DFT results

With GW (G0W0@PBE), we obtain for TiSi3O8 (space group Cmmm) a theoretical bandgap of 4.07 eV.
With DFT-LDA, we obtain for tetragonal ScNbO₄ (scandium orthoniobate) (space group #115) a volume per atom of 10.1 Å3/atom.
Calculations on a free-standing 2D crystal of FeMnBr₄ with RPBE yield a theoretical bandgap of 0.00 eV.
With DFT-LDA, we obtain for orthorhombic ordered Zr₀.₅Ti₀.₅Si₂ (space group #59) ((010) plane strained biaxially by +1%) a density of states within about 0.4 eV of the Fermi energy of 0.270 states/eV per atom, a strain energy of 2.399 meV/atom and a mean in-plane stress σ_∥ (positive = tensile) of 2.594 GPa.
Calculations on HfC (space group P63mc) with DFT (PBEsol) yield a frequency of the lowest Γ-point optical mode (negative values denote imaginary frequencies) of 72.07 cm⁻¹.
With DFT (PBE), we obtain for rutile-type calcium dibromide a theoretical bandgap of 4.42 eV.
With DFT (PBE), we obtain for Pb2ZrNbO6 (space group P4/mmm) (+3.6% shear strain between [110] and [001]) a theoretical bandgap of 0.00 eV.
With r2SCAN meta-GGA, we obtain for tetragonal ordered Ba₀.₅Sr₀.₅NbO₃ (space group #123) a density ρ of 6.247 g/cc, a mean distance to the closest neighbouring atom of 2.193 angstrom, a unit cell dimension a of 4.069 angstrom, a c lattice constant of 8.135 angstrom and a mean distance between the niobium site and the 6 closest atoms of 2.034 angstrom.